Simulation summary

[DFT (PBE)] tetragonal YOCl(100) slab in #129, 7.8 Å film: EA = 1.8 eV
[PBE+D3(BJ)] 3R-WS2 in R3m, sheet, 5 layers (remark: doubtful): EA = 4.2 eV
[DFT (PBE)] CdPTe3 in R-3, sheet, 2 layers: EA = 4.4 eV
[DFT (PBEsol)] ordered SnS₀.₅Se₀.₅, 2D sheet: EA = 3.4 eV
[DFT (PBEsol)] Ga₂NP(112̄0) slab in #156, 3.5 Å film: EA = 3.3 eV
[DFT (PBE)] YTaO₄ (yttrium tantalum oxide) in #4, (100) surface, 15.3 Å film: EA = 3.9 eV
[HSE06@PBE] Li2PbGeS4 in I-42m, (100) surface, 13.0 Å film: EA = 4.0 eV
[hybrid DFT (HSE06)] ordered MgS₀.₅Te₀.₅(010) slab in #8, 4.3 Å film: EA = 2.8 eV